Simulation summary

| formula | symmetry | theory | minimum optical phonon frequency ω_min at the Γ point (imaginary modes negative) [cm^-1] |
|---|---|---|---|
| Y₄PdNi | C2/c | GGA-PBEsol | 31.86 |
| Ca3Ni2Ga3 | C2/m | GGA-PBEsol | 27.86 |
| MnSbTe | P3m1 | rVV10 | 95.92 |
| RbNaPb₂As₂ | P3m1 | MACE-MPA-0 (machine-learned potential) | 26.11 |
| ScAl2Si | I-4m2 | PET-MAD-S 1.6 (machine-learned potential) | 124.9 |
| Ti₂Nb₂C₃N | R3̄m | SevenNet-0 (machine-learned potential) | 94.39 |
| Ti₄CoCu₃ | I4mm | EAM (force field) | 76.65 |
| Rh₅NiIn₆ | P2/m | GGA-PBEsol | 55.69 |
| MgIn₂P₂ | P6₃/mmc | GGA-PBEsol | 34.42 |
| Sr₂BeP₂ | Cmc2₁ | PET-OMAD-S (machine-learned potential) | 79.81 |
| Hf₂IrCo₂ | P4/mbm | GGA-PBEsol | 46.61 |
| Rh3In4 | R-3m | GGA-PBEsol | 78.62 |
| Co₂ZrGe₂ | I4/mmm | MACE-MPA-0 (machine-learned potential) | 85.83 |
| Mg₃ZrPt₂ | Pmc2₁ | GGA-PBEsol | 43.68 |
| ScPt₂Si₂ | P4/nmm | GGA-PBEsol | 60.20 |
| RuNiCu₂ | R3m | r²SCAN | 88.47 |
| Ga₃NPSb | P3m1 | PET-MAD-S 1.6 (machine-learned potential) | 49.05 |
| VW₄Si₁₀ | Fmmm | PET-OMat-S (machine-learned potential) | 85.73 |
| Cr₅Fe₃ | Cmmm | MEAM (force field) | 61.57 |
| Mg7Zn2Al2 | C2/m | MACE-MPA-0 (machine-learned potential) | 66.04 |
| V₂RhPt₃ | Pmm2 | GGA-PBEsol | 67.39 |
| V4Al3 | I4/mmm | SevenNet-l3i5 (machine-learned potential) | 87.16 |
| Au₅Ag₄In₂ | Pbam | SevenNet-l3i5 (machine-learned potential) | 16.15 |
| IrAg₂Zn₈ | Immm | PET-MAD-S 1.6 (machine-learned potential) | 33.96 |
| VPtB | Cmcm | GGA-PBEsol | 93.59 |
| Sn3ZnO4 | Amm2 | rVV10 | 29.96 |
| Ta₂Mo₅ | I4/mmm | PET-MAD-S 1.6 (machine-learned potential) | 71.98 |
| CsRb₄Br₅ | Immm | PET-MAD-S 1.6 (machine-learned potential) | 28.59 |
| MgLu₂TiO₆ | P2₁/c | GGA-PBEsol | 72.01 |
| SrGa₆ | P4/nbm | SevenNet-l3i5 (machine-learned potential) | -42.32 |
| CaYS₂ | P6₃/mmc | SevenNet-0 (machine-learned potential) | 58.60 |
| BaAgSn | P2₁3 | GGA-PBEsol | 24.45 |